Calculated properties

YNi4As in #65 by r2SCAN meta-GGA => mean Bader charge (Y) 1.72 e, mean Bader charge (Ni) -0.29 e, mean Bader charge (As) -0.56 e
Ca3AlN3 in #64 by r2SCAN meta-GGA => mean Bader charge (Ca) 1.41 e, mean Bader charge (Al) 2.42 e, mean Bader charge (N) -2.22 e
LaSb2P in #6 by r2SCAN+rVV10 => mean Bader charge (La) 1.67 e, mean Bader charge (Sb) -0.23 e, mean Bader charge (P) -1.21 e
IrPdIn2 in #225 by r2SCAN meta-GGA => mean Bader charge (Ir) -1.13 e, mean Bader charge (Pd) -0.45 e, mean Bader charge (In) 0.79 e
TaRh in #123 by r2SCAN meta-GGA => mean Bader charge (Ta) 1.08 e, mean Bader charge (Rh) -1.08 e
MgAg2Zn3 in Fmmm by r2SCAN meta-GGA => mean Bader charge (Mg) 1.56 e, mean Bader charge (Ag) -0.52 e, mean Bader charge (Zn) -0.17 e
La3MnWO6S3 in #176 by r2SCAN meta-GGA => mean Bader charge (La) 2.15 e, mean Bader charge (Mn) 1.29 e, mean Bader charge (W) 3.06 e, mean Bader charge (O) -1.24 e, mean Bader charge (S) -1.11 e
ScIr6Ga5 in Immm by r2SCAN meta-GGA => mean Bader charge (Sc) 1.60 e, mean Bader charge (Ir) -0.96 e, mean Bader charge (Ga) 0.83 e
RuOF in #14 by r2SCAN meta-GGA => mean Bader charge (Ru) 1.58 e, mean Bader charge (O) -0.90 e, mean Bader charge (F) -0.69 e
BaSrAuN in #63 by r2SCAN+rVV10 => mean Bader charge (Ba) 1.30 e, mean Bader charge (Sr) 1.37 e, mean Bader charge (Au) -0.81 e, mean Bader charge (N) -1.86 e
Ni2Pt8Au in #12 by r2SCAN meta-GGA => mean Bader charge (Ni) 0.56 e, mean Bader charge (Pt) -0.14 e, mean Bader charge (Au) 0.01 e
C6H12Cl2CuN4O4 in #14 by r2SCAN+rVV10 => mean Bader charge (Cu) 1.27 e, mean Bader charge (C) 1.01 e, mean Bader charge (O) -1.22 e, mean Bader charge (N) -1.33 e, mean Bader charge (H) 0.37 e, mean Bader charge (Cl) -0.76 e
Sr2ZnReO6 in #14 by r2SCAN meta-GGA => mean Bader charge (Sr) 1.64 e, mean Bader charge (Zn) 1.41 e, mean Bader charge (Re) 2.81 e, mean Bader charge (O) -1.25 e
Fe2PaTiO6 in #1 by r2SCAN+U => mean Bader charge (Fe) 1.45 e, mean Bader charge (Pa) 2.91 e, mean Bader charge (Ti) 2.09 e, mean Bader charge (O) -1.32 e
(BBrCl2)(BBr3) in #6 by r2SCAN+rVV10 => mean Bader charge (B) 1.86 e, mean Bader charge (Br) -0.57 e, mean Bader charge (Cl) -0.71 e
Sc2TaNbC4 in #10 by r2SCAN meta-GGA => mean Bader charge (Sc) 1.72 e, mean Bader charge (Ta) 2.10 e, mean Bader charge (Nb) 1.95 e, mean Bader charge (C) -1.87 e
LaYIr in #12 by r2SCAN meta-GGA => mean Bader charge (La) 1.11 e, mean Bader charge (Y) 1.45 e, mean Bader charge (Ir) -2.56 e
Y3Mg4Cu2 in #12 by r2SCAN meta-GGA => mean Bader charge (Y) 1.17 e, mean Bader charge (Mg) 0.54 e, mean Bader charge (Cu) -2.83 e
Ca3HfPt4 in #123 by r2SCAN meta-GGA => mean Bader charge (Ca) 1.37 e, mean Bader charge (Hf) 1.89 e, mean Bader charge (Pt) -1.50 e
La4PdTe3 in #65 by r2SCAN+rVV10 => mean Bader charge (La) 1.51 e, mean Bader charge (Pd) -1.82 e, mean Bader charge (Te) -1.41 e
Ag4SbSe in #123 by r2SCAN meta-GGA => mean Bader charge (Ag) 0.16 e, mean Bader charge (Sb) 0.02 e, mean Bader charge (Se) -0.65 e
MgTe3O8 in #15 by r2SCAN meta-GGA => mean Bader charge (Mg) 1.80 e, mean Bader charge (Te) 2.78 e, mean Bader charge (O) -1.27 e
Y3Pd2AgIn3 in P-62m by r2SCAN meta-GGA => mean Bader charge (Y) 1.68 e, mean Bader charge (Pd) -1.52 e, mean Bader charge (Ag) -0.88 e, mean Bader charge (In) -0.37 e
BaSrMnS3 in #62 by r2SCAN+rVV10 => mean Bader charge (Ba) 1.47 e, mean Bader charge (Sr) 1.54 e, mean Bader charge (Mn) 1.12 e, mean Bader charge (S) -1.37 e
KYVBr6 in P-31c by r2SCAN+U+rVV10 => mean Bader charge (K) 0.86 e, mean Bader charge (Y) 2.10 e, mean Bader charge (V) 1.36 e, mean Bader charge (Br) -0.72 e
K4P2O6·4H2O in #9 by r2SCAN meta-GGA => mean Bader charge (K) 0.88 e, mean Bader charge (H) 0.62 e, mean Bader charge (P) 3.02 e, mean Bader charge (O) -1.46 e
Ti3Al5 in Cmmm by r2SCAN meta-GGA => mean Bader charge (Ti) 0.81 e, mean Bader charge (Al) -0.49 e
FrRb2As in #63 by r2SCAN+rVV10 => mean Bader charge (Fr) 0.55 e, mean Bader charge (Rb) 0.66 e, mean Bader charge (As) -1.87 e
Ag3SnF8 in #21 by r2SCAN meta-GGA => mean Bader charge (Ag) 0.98 e, mean Bader charge (Sn) 2.81 e, mean Bader charge (F) -0.72 e
C22H16N2O8 in P-1 by r2SCAN+rVV10 => mean Bader charge (C) 0.40 e, mean Bader charge (H) 0.26 e, mean Bader charge (O) -1.25 e, mean Bader charge (N) -1.38 e
NbAuGa2 in #123 by r2SCAN meta-GGA => mean Bader charge (Nb) 0.95 e, mean Bader charge (Au) -1.04 e, mean Bader charge (Ga) 0.05 e
LaCuGa in #12 by r2SCAN meta-GGA => mean Bader charge (La) 1.38 e, mean Bader charge (Cu) -0.69 e, mean Bader charge (Ga) -0.70 e